First-principles data

ordered Mg0.5Zn0.5S0.75Te0.25 in Amm2, #38 by GGA-PBEsol (remark: doubtful) => mean electronic relative permittivity 5.728, long-wavelength refractive index (mean over directions) 2.393
BaSr2NiO4 in C2/c by HSE => largest spin moment on one atom 1.510 μB
Sc2AuZnSi2 in P-6m2 by GGA-PBEsol => density 6.723 g/cm³, mean distance to the nearest neighbour 2.595 Å, lattice constant a 4.206 Å, lattice constant c 6.584 Å, mean distance from the Sc site to its 12 nearest neighbours 2.934 Å
InGa2N2As in P3m1, #156 by r2SCAN+SOC => density of states within about 0.2 eV of the Fermi level 0.078 states/eV per atom
Cs2MoOF5 in I4mm, #107 by WC => formation energy -2.7 eV per atom
SrMgC2O6 in R-3, #148, under biaxial strain of +2% in the (0001) plane, other dimensions fixed by r²SCAN => energy relative to the unstrained cell 7.216 meV/atom, mean in-plane stress, positive in tension 4.811 GPa
CaGaAlSe4 in Cmcm, #63 by PET-OMat-S (machine-learned potential) => bulk modulus 43 GPa
In6Al2O in Fm-3m, #225, in the unit cell of Sc6Al2O by HSE03 => lowest optical phonon at the zone centre (negative if imaginary) -51.13 cm⁻¹